GaN (gallium nitride), complex of Be replacing Ga and Fe replacing Ga, charge 0, spin 3, about C1 symmetry, nucleus: Ga with 4 N at 1.93 to 1.95 Å, 5.52 Å from the atom with the most spin
functional: HSE06
remark: a state with opposed spins is lower; not HSE06's ground state; the isotropic part lacks core polarization
⁶⁹Ga principal hyperfine coupling constant (smallest in magnitude): -15.8 MHz
intermediate-magnitude principal value of the ⁶⁹Ga hyperfine tensor: -16.1 MHz
gallium-69 hyperfine parameter along the principal axis of strongest coupling: -16.3 MHz